{"formula": "SiGe", "sg": "C2/m", "xc": "PBEsol", "computed band gap [eV]": 0.39, "experiment": "Si0.5Ge0.5 (alloy, amorphous): optical gap = 1.43 eV (film, hydrogenated a-Si,Ge:H, about 50 at.% Ge, magnetron sputtered, Tauc plot)"}
{"formula": "indium orthovanadate", "sg": "I4_1/a", "xc": "HSE06", "computed direct band gap [eV]": 3.233}